Computed values

[HSE06 + a hydrogenic model with r2SCAN's band mass] cubic ordered In0.75Al0.25As (P-43m), Cd dopant on an Al site (Cd_Al), an ordered alloy (remark: spin-orbit coupling matters here, and is left out; not checked against measurements): (0/1−) level relative to the valence band maximum = 0.04 eV, (0/1−) level's depth below the conduction band minimum = 0.99 eV